Calculated properties

1. Sc4HfN5 in #71: r2SCAN theoretical E_gap 0.00 eV
2. Sr(NO3)2 in #205, lithium interstitial defect (Li_i): r2SCAN with HSE06 band edges (remark: further charges may be stable) ZPL position for hole capture by a center of charge 0 4.26 eV, relaxation energy for hole capture in charge state 0 2.11 eV, average phonon energy for hole capture in charge state 0 85 meV, classical hole capture barrier (q = 0) 0.55 eV, PL peak position for radiative hole capture by the 0 charge state 2.16 eV, spectral width of the emission at T = 300 K (h⁺ capture, initial q = 0) 1.03 eV